DFT results

formula	symmetry	case	method	result
AgCu$_{6}$	R$\bar{3}$	-	EAM (force field)	elastic constant C44 34.40 GPa; Poisson's ratio (Hill average) 0.366; longitudinal speed of sound in a polycrystal 4.651 km/s; transverse speed of sound in a polycrystal 2.138 km/s; elastic Debye temperature 307.3 K
MgZnSiO$_{4}$	Cm	neutral V$_{\mathrm{Si}}$ defect (site 2 of 2), 28-atom cell	GGA-PBEsol	net spin moment of the cell 4 μB; largest spin moment on one atom 1.098 μB
Hf$_{2}$PtS$_{3}$Se$_{3}$	Cm	freestanding sheet, 1 layer	HISS	calculated band gap 1.98 eV
Ba2Au3Ge	Pmm2	Pd substituting for Au (next to 3 Au), 8.33% Pd	HSE06	density of states within about 0.4 eV of the Fermi level 0.408 states/eV per atom
TlFeF$_{6}$	R$\bar{3}$	neutral F$_{\mathrm{i}}$ defect, 32-atom cell	r²SCAN	largest shift of a host atom 1.002 Å
Ga2Mn2YC	P4/mmm	neutral Y_i center, 24-atom simulation cell, with respect to the elemental phases	r2SCAN+rVV10	formation energy 6.06 eV
YRhAu2	I-4m2	(100) surface, 8.3 Å film	LDA	density of states within about 0.2 eV of the Fermi level 0.365 states/eV per atom
ZrNb$_{2}$C$_{2}$	Immm	(100) face, 8.1 Å film	HSE06	calculated band gap 0.00 eV
BeTe	F-43m	As substituting for Be, 1 in 27	TASK	net spin moment of the cell 1 μB; largest spin moment on one atom 0.242 μB
Hf2CN4	P-3m1	(10-11) surface, 5.7 Å film	HSE06	calculated smallest direct gap 4.018 eV
FeIr$_{2}$Pd	R$\bar{3}$m	-	vdW-DF	magnetic moment 0.58 μB per atom
Ni$_{3}$Cu	P4/mmm	(110) face, 7.0 Å film	MEAM (force field)	surface energy 1.75 J/m²
Ge$_{5}$Si	P2$_{1}$/m	(010) face, 6.0 Å film, hydrogen-capped	LDA	calculated smallest direct gap 1.421 eV
Sb$_{2}$SSe$_{2}$	R$\bar{3}$m	-	PET-OMat-S+D3(BJ) (machine-learned potential)	bulk modulus 37 GPa
MgZrPtPd	F$\bar{4}$3m	(110) face, 13.7 Å film	LDA	calculated band gap 0.00 eV
Li$_{2}$RaSnSe$_{4}$	I$\bar{4}$2m	-	PET-MAD-S 1.6 (machine-learned potential)	volume 28.8 Å³ per atom